crystal	space group	theory	result
BaSr2Ga	#63	DFT-r2SCAN	Fermi-level DOS projected onto Ba 5d orbitals (per eV per Ba atom) 0.18; Fermi-level DOS projected onto Sr 4d orbitals (per eV per Sr atom) 0.16; Fermi-level DOS projected onto Ga 4s orbitals (per eV per Ga atom) 0.005; Fermi-level DOS projected onto Ga 4p orbitals (per eV per Ga atom) 0.46
Hf2ZrNiPd3As4	#6	DFT-r2SCAN	Fermi-level DOS projected onto Hf 5d orbitals (per eV per Hf atom) 0.19; Fermi-level DOS projected onto Zr 4d orbitals (per eV per Zr atom) 0.15; Fermi-level DOS projected onto Ni 3d orbitals (per eV per Ni atom) 0.11; Fermi-level DOS projected onto Pd 4d orbitals (per eV per Pd atom) 0.057; Fermi-level DOS projected onto As 4s orbitals (per eV per As atom) 0.004; Fermi-level DOS projected onto As 4p orbitals (per eV per As atom) 0.049
Sc5Ag4Au	#123	DFT-r2SCAN	Fermi-level DOS projected onto Sc 3d orbitals (per eV per Sc atom) 0.88; Fermi-level DOS projected onto Ag 4d orbitals (per eV per Ag atom) 0.065; Fermi-level DOS projected onto Au 5d orbitals (per eV per Au atom) 0.084
WNi9Sn2	P4/mmm	DFT-r2SCAN	Fermi-level DOS projected onto W 5d orbitals (per eV per W atom) 2.05; Fermi-level DOS projected onto Ni 3d orbitals (per eV per Ni atom) 0.80; Fermi-level DOS projected onto Sn 5s orbitals (per eV per Sn atom) 0.015; Fermi-level DOS projected onto Sn 5p orbitals (per eV per Sn atom) 0.50